DFT results

| formula | symmetry | case | method | remark | result | expt. |
|---|---|---|---|---|---|---|
| orthorhombic ZnAl2GeN4 | Pmn21, No. 31 | (120) facet | r2SCAN+rVV10 | - | specific surface energy 2.3 J m-2 | - |
| trigonal La2Pd12Si7 | P-3, No. 147 | - | r2SCAN meta-GGA | - | calculated density 8.57 g/cc; E_compound − E_competing phases 0 meV atom⁻¹; cohesive energy E_c 5.08 eV/atom; DOS at E_F 0.33 per eV per atom | - |
| monoclinic Ni(NO3)2·2H2O | P21/c, No. 14 | - | r2SCAN+U+rVV10 | - | energy barrier for interlayer sliding 34.35 meV/Å² | - |
| orthorhombic RbAlO2 | Pbca, No. 61 | - | r2SCAN meta-GGA | - | bulk modulus 74 GPa | - |
| orthorhombic Ba3MgTl | Pmc21, No. 26 | (010) facet | r2SCAN+rVV10 | - | specific surface energy 0.5 J m-2 | - |
| rhombohedral CaHf(BO3)2 | R-3, No. 148 | - | r2SCAN meta-GGA | - | high-frequency dielectric constant ε_∞ (r2SCAN) 3.20 | - |
| triclinic Cu2WO4 | P-1, No. 2 | - | the study of doping limits (r2SCAN, against HSE06's band edges) | - | E_CBM − E_pin for n-type doping 1.07 eV; p-type doping limit relative to the valence band maximum 0.05 eV | - |
| orthorhombic Ba4MgSi2N6 | Fddd, No. 70 | - | HSE06 hybrid DFT | - | theoretical minimum direct energy gap 2.71 eV; theoretical electronic band gap E_g with SOC included 2.56 eV | - |
| tetragonal PrBi2O4Cl | P4/mmm, No. 123 | - | HSE06 hybrid DFT | 4f levels left out | theoretical band-gap energy 2.2 eV | - |
| monoclinic BaMg3Ga2 | C2/m, No. 12 | chlorine interstitial defect (Cl_{i}) | r2SCAN meta-GGA | - | E_b of one added Cl atom 2.07 eV; effective volume of one added chlorine atom 29.6 Å³; change in total magnetization of the cell upon insertion of one Cl atom 0.00 μ_B | - |
| tetragonal Mg2Ir5BeB2 | P4/mbm, No. 127 | - | r2SCAN meta-GGA | - | calculated density 14.15 g/cc; E_compound − E_competing phases -40 meV atom⁻¹; cohesive energy E_c 6.08 eV/atom; DOS at E_F 0.35 per eV per atom | - |
| rhombohedral SrSn3Se4 | R-3m, No. 166 | - | r2SCAN meta-GGA | - | bulk modulus 51 GPa | - |
| BiIn2GaS6 | P21/m | interstitial Sc | the study of a defect in DD-RSH-CAM (with r2SCAN+rVV10's lattice and size correction) | - | depth of the deepest CTL from the closest band edge (DD-RSH-CAM functional) 0.98 eV | - |
| tetragonal MnNi4 | I4/m, No. 87 | - | r2SCAN+rVV10 | - | magnetization M 1.3 μB/atom | Ni0.8Mn0.2 (alloy): saturation moment per atom = 0.43 μB (96 K, at elevated temperature, not extrapolated to 0 K, magnetization) |
| monoclinic CoNi3Si4 | Pm, No. 6 | rhodium dissolved at low concentration | r2SCAN meta-GGA | - | enthalpy of solution of Rh -1.31 eV; solution energy of Rh at the solubility limit 0.07 eV; change in crystal volume on incorporating a single rhodium impurity 5.5 Å³ | - |
| melilite-type Ba2MgGe2O7 | - | - | r2SCAN+rVV10 | - | calculated density 4.77 g/cc; E_compound − E_competing phases -9 meV atom⁻¹; cohesive energy E_c 5.48 eV/atom | - |
| rhombohedral TiTa4W3 | R3m, No. 160 | - | r2SCAN meta-GGA | 54% if the elements aren't told apart | surface area fraction of the dominant form on the equilibrium crystal shape 31 % | - |
| Dy5Bi4Te | I4/m | - | r2SCAN+rVV10 | - | bulk modulus 64 GPa | - |
| Sc8Zr24C | P4/mmm | no spin | r2SCAN meta-GGA | - | volume 23 Å^3/atom | - |
| monoclinic In2Si2O7 | C2/m, No. 12 | - | HSE06 hybrid DFT | - | theoretical band-gap energy 4.7 eV | - |
| tetragonal Ti3Nb2 | I4/mmm, No. 139 | - | optB86b-vdW | - | formation energy 0.1 eV/atom | - |
| monoclinic FeSbSe | P21/c, No. 14 | - | HSE06 hybrid DFT | - | HSE06 hole complexity factor 5.5; smallest eigenvalue of the HSE06 hole effective mass tensor 0.39 m₀; HSE06 hole effective mass along the heaviest direction 2.06 m₀; smallest HSE06 direct gap between the top two valence bands near the band edge 0.03 eV; assured HSE06 complexity factor for holes 2.1; assured HSE06 hole DOS effective mass 1.28 m₀ | - |
| Pr3DyO6 | R-3 | - | HSE06 hybrid DFT | 4f levels left out | theoretical band-gap energy 5.4 eV | - |
| monoclinic LaCu4AlH | Pm, No. 6 | without spin polarization | r2SCAN meta-GGA | - | volume 14 Å^3/atom | - |
| KHf2N3 | Cmcm | (001) surface | r2SCAN meta-GGA | - | specific surface energy 0.7 J m-2 | - |
| monoclinic Ga7BN8 | Cm, No. 8 | - | r2SCAN+rVV10 | - | shear modulus μ 123 GPa; E 310 GPa | - |
| Ba2N | R-3m | - | r2SCAN+rVV10 | - | magnetization M 0.0 μB/atom | - |
| cubic CuIn5Se4S4 | F-43m, No. 216 | - | HSE06 hybrid DFT | - | theoretical band-gap energy 1.0 eV | CuIn5Se4S4 (phase not stated): band gap = 1.3 eV (film, spray-pyrolysed) |
| CaYSi2 | Pmma | - | r2SCAN meta-GGA | - | volume 22 Å^3/atom | - |
| tetragonal SrAg9Zn2 | I41/amd, No. 141 | (301) facet | r2SCAN meta-GGA | - | specific surface energy 0.9 J m-2 | - |
| Ba15Zr12Ti4SnO48 | R3m | - | r2SCANh | - | magnetization M 0.0 μB/atom | - |
| Mn3Fe13 | Amm2 | - | r2SCAN meta-GGA | - | site magnetic moment (max.) 3.53 μ_B; saturation magnetization 2.21 T; absolute value of the spin polarization at E_F 47 %; energy change from FM to the most stable non-FM ordering -9 meV per magnetic atom | - |